Relaxed structures from a DFT study of CCHCHCHCC adsorbed on Pt(111)

They can include metastable forms and reference structures, such as a clean host or a free molecule. Learned potentials proposed many of the starting structures, and made any amorphous part.

A slab (C6H3Pt76), relaxed in rev-vdW-DF2 with the first 38 atoms held:
85
Lattice="12.1874 0 0 -6.0937 10.5546 0 0 0 25" pbc="T T F"
Pt 0 0 6
Pt 4.811 0.555 6
Pt 9.622 1.111 6
Pt 2.245 1.667 6
Pt 7.056 2.222 6
Pt -0.321 2.777 6
Pt 4.49 3.333 6
Pt 9.301 3.889 6
Pt 1.924 4.444 6
Pt 6.735 5 6
Pt -0.641 5.555 6
Pt 4.169 6.111 6
Pt -3.207 6.666 6
Pt 1.604 7.222 6
Pt 6.414 7.777 6
Pt -0.962 8.333 6
Pt 3.849 8.888 6
Pt -3.528 9.444 6
Pt 1.283 9.999 6
Pt 3.207 0.37 8.283
Pt 8.018 0.926 8.283
Pt 0.641 1.481 8.283
Pt 5.452 2.037 8.283
Pt 10.263 2.592 8.283
Pt 2.886 3.148 8.283
Pt 7.697 3.703 8.283
Pt 0.321 4.259 8.283
Pt 5.132 4.814 8.283
Pt -2.245 5.37 8.283
Pt 2.566 5.925 8.283
Pt 7.377 6.481 8.283
Pt 0 7.036 8.283
Pt 4.811 7.592 8.283
Pt -2.566 8.147 8.283
Pt 2.245 8.703 8.283
Pt -5.132 9.258 8.283
Pt -0.321 9.814 8.283
Pt 4.49 10.369 8.283
Pt 1.603 0.172 10.523
Pt 11.226 1.284 10.527
Pt 3.855 1.84 10.529
Pt 8.657 2.397 10.531
Pt 1.288 2.968 10.547
Pt 6.084 3.508 10.528
Pt 8.336 5.178 10.533
Pt 5.761 6.289 10.525
Pt -4.17 7.95 10.53
Pt -1.918 9.611 10.528
Pt 6.426 0.707 10.559
Pt -1.274 4.076 10.552
Pt 3.504 4.627 10.561
Pt 0.975 5.759 10.629
Pt -1.584 6.828 10.559
Pt 3.183 7.41 10.607
Pt 0.661 8.5 10.606
Pt 5.426 9.056 10.558
Pt 2.881 10.169 10.561
Pt 4.795 0.561 12.837
Pt 9.637 1.161 12.816
Pt 2.268 1.605 12.83
Pt 7.032 2.264 12.831
Pt -0.333 2.706 12.82
Pt 4.5 3.31 12.841
Pt 9.245 3.872 12.835
Pt 6.726 4.999 12.832
Pt 4.222 6.089 12.811
Pt -3.231 6.66 12.832
Pt 6.44 7.765 12.831
Pt -1.008 8.349 12.813
Pt -3.523 9.421 12.833
Pt -6.036 10.549 12.831
Pt 1.955 4.289 12.949
Pt -0.768 5.468 12.949
Pt 3.972 8.939 12.921
Pt 1.238 10.124 12.924
Pt 1.539 7.063 13.093
C 2.341 8.921 14.037
C 0.847 5.463 14.138
C 1.934 7.973 14.92
C 0.782 5.316 15.548
H 0.367 4.367 15.901
C 1.743 7.521 16.183
C 1.189 6.249 16.48
H 2.03 8.176 17.01
H 1.077 5.989 17.534

A slab (C6H3Pt76), relaxed in rev-vdW-DF2 with the first 38 atoms held:
85
Lattice="12.1874 0 0 -6.0937 10.5546 0 0 0 25" pbc="T T F"
Pt 0 0 6
Pt 4.811 0.555 6
Pt 9.622 1.111 6
Pt 2.245 1.667 6
Pt 7.056 2.222 6
Pt -0.321 2.777 6
Pt 4.49 3.333 6
Pt 9.301 3.889 6
Pt 1.924 4.444 6
Pt 6.735 5 6
Pt -0.641 5.555 6
Pt 4.169 6.111 6
Pt -3.207 6.666 6
Pt 1.604 7.222 6
Pt 6.414 7.777 6
Pt -0.962 8.333 6
Pt 3.849 8.888 6
Pt -3.528 9.444 6
Pt 1.283 9.999 6
Pt 3.207 0.37 8.283
Pt 8.018 0.926 8.283
Pt 0.641 1.481 8.283
Pt 5.452 2.037 8.283
Pt 10.263 2.592 8.283
Pt 2.886 3.148 8.283
Pt 7.697 3.703 8.283
Pt 0.321 4.259 8.283
Pt 5.132 4.814 8.283
Pt -2.245 5.37 8.283
Pt 2.566 5.925 8.283
Pt 7.377 6.481 8.283
Pt 0 7.036 8.283
Pt 4.811 7.592 8.283
Pt -2.566 8.147 8.283
Pt 2.245 8.703 8.283
Pt -5.132 9.258 8.283
Pt -0.321 9.814 8.283
Pt 4.49 10.369 8.283
Pt 1.603 0.17 10.528
Pt 11.214 1.293 10.532
Pt 1.295 2.946 10.529
Pt 6.104 3.514 10.537
Pt 3.531 4.61 10.533
Pt 5.771 6.291 10.531
Pt 3.196 7.405 10.521
Pt 5.436 9.072 10.528
Pt 6.426 0.749 10.583
Pt 3.88 1.814 10.577
Pt 8.681 2.451 10.583
Pt -1.285 4.08 10.572
Pt 8.354 5.185 10.576
Pt 0.944 5.726 10.555
Pt -1.598 6.848 10.563
Pt -4.16 7.934 10.551
Pt 0.642 8.532 10.566
Pt -1.914 9.626 10.566
Pt 2.849 10.206 10.583
Pt 12.172 0.001 12.831
Pt 2.262 1.659 12.835
Pt 7.109 2.306 12.844
Pt -0.263 2.722 12.826
Pt 4.503 3.349 12.84
Pt 1.968 4.408 12.836
Pt 6.667 5.014 12.836
Pt 4.163 6.124 12.831
Pt 1.654 7.185 12.808
Pt 6.362 7.798 12.826
Pt -1.026 8.165 12.812
Pt 3.838 8.896 12.828
Pt -3.59 9.455 12.808
Pt 9.652 1.155 12.854
Pt -0.528 5.48 12.95
Pt 4.791 0.622 12.981
Pt -3.331 6.702 12.952
Pt 1.358 10.042 12.983
Pt 9.328 3.917 13.057
C -0.324 9.789 14.042
C -2.17 5.536 14.102
C -0.79 8.711 14.763
C -2.082 5.761 15.513
C -1.051 8.114 15.956
H -2.457 4.92 16.111
C -1.613 6.835 16.257
H -0.79 8.713 16.836
H -1.696 6.666 17.333

A slab (C6H3Pt76), relaxed in rev-vdW-DF2 with the first 38 atoms held:
85
Lattice="12.1874 0 0 -6.0937 10.5546 0 0 0 25" pbc="T T F"
Pt 0 0 6
Pt 4.811 0.555 6
Pt 9.622 1.111 6
Pt 2.245 1.667 6
Pt 7.056 2.222 6
Pt -0.321 2.777 6
Pt 4.49 3.333 6
Pt 9.301 3.889 6
Pt 1.924 4.444 6
Pt 6.735 5 6
Pt -0.641 5.555 6
Pt 4.169 6.111 6
Pt -3.207 6.666 6
Pt 1.604 7.222 6
Pt 6.414 7.777 6
Pt -0.962 8.333 6
Pt 3.849 8.888 6
Pt -3.528 9.444 6
Pt 1.283 9.999 6
Pt 3.207 0.37 8.283
Pt 8.018 0.926 8.283
Pt 0.641 1.481 8.283
Pt 5.452 2.037 8.283
Pt 10.263 2.592 8.283
Pt 2.886 3.148 8.283
Pt 7.697 3.703 8.283
Pt 0.321 4.259 8.283
Pt 5.132 4.814 8.283
Pt -2.245 5.37 8.283
Pt 2.566 5.925 8.283
Pt 7.377 6.481 8.283
Pt 0 7.036 8.283
Pt 4.811 7.592 8.283
Pt -2.566 8.147 8.283
Pt 2.245 8.703 8.283
Pt -5.132 9.258 8.283
Pt -0.321 9.814 8.283
Pt 4.49 10.369 8.283
Pt 1.605 0.195 10.518
Pt 6.386 0.731 10.538
Pt 3.827 1.861 10.522
Pt 1.262 2.989 10.548
Pt 6.087 3.515 10.522
Pt 3.513 4.646 10.529
Pt 8.353 5.157 10.533
Pt 5.774 6.293 10.534
Pt -4.145 7.954 10.531
Pt 5.48 9.066 10.511
Pt 11.194 1.301 10.57
Pt 8.668 2.367 10.582
Pt -1.269 4.096 10.562
Pt 0.97 5.79 10.623
Pt -1.579 6.839 10.568
Pt 3.175 7.412 10.589
Pt 0.644 8.502 10.586
Pt -1.912 9.601 10.588
Pt 2.892 10.178 10.574
Pt 0.046 0.03 12.813
Pt 4.688 0.667 12.846
Pt 2.196 1.715 12.839
Pt 6.994 2.296 12.832
Pt -0.36 2.747 12.846
Pt 4.46 3.374 12.831
Pt 9.288 3.829 12.841
Pt 1.947 4.471 12.832
Pt 6.758 4.991 12.826
Pt 4.225 6.076 12.84
Pt -3.216 6.634 12.805
Pt 6.506 7.734 12.847
Pt 4.067 8.8 12.804
Pt 1.085 10.135 12.796
Pt -0.672 5.447 12.946
Pt -1.131 8.442 12.945
Pt -3.595 9.496 12.85
Pt 9.591 1.061 13.122
Pt 1.701 7.336 13.193
C 2.881 9.88 13.921
C -0.077 6.976 14.03
C 1.877 9.063 14.49
C -0.667 7.616 15.148
H -1.621 7.213 15.5
C 1.212 9.137 15.744
C 0.02 8.516 16.022
H 1.651 9.804 16.492
H -0.472 8.747 16.97
